With r²SCAN+rVV10//rev-vdW-DF2, we obtain for the reaction Mo(CH3NCH2)(N(CH3)2)3* → Mo(N(CH3)2)3* + CH3NCH2* on Mo/Si-terminated tetragonal MoSi2(110) (remark: the same calculation in rev-vdW-DF2 missed its lab check) an E_TS − E_IS, with the adsorbed reactant as initial state of 1.03 eV.
With r²SCAN+rVV10//rev-vdW-DF2, we obtain for the reaction Ni(iPr-dad)2* → Ni(iPr-dad)* + iPr-dad* on Al/Ni-terminated NiAl(110) precovered with 0.6 iPr-dad per nm² (1.64 nm² cell, iPr-dad: 1,4-diisopropyl-1,4-diazabutadiene) (remark: the same calculation in rev-vdW-DF2 missed its lab check on clean surfaces' barriers; the path may rise further; only an estimate, as no saddle converged) an E_TS − E_IS, with the adsorbed reactant as initial state of 0.76 eV.
Calculations on the dissociation step *CHCCHCHC → *CHCHC + *CHC on the (100) facet of Ir with rev-vdW-DF2 (remark: this method missed its lab check) yield an E_TS − E_IS, with the adsorbed reactant as initial state of 1.71 eV.
Calculations on the NO(a) → N(a) + O(a) dissociation step on the Rh(100) facet with r²SCAN+rVV10//rev-vdW-DF2 (remark: the same calculation in rev-vdW-DF2 missed its lab check) yield an E_TS − E_IS, with the adsorbed reactant as initial state of 0.45 eV.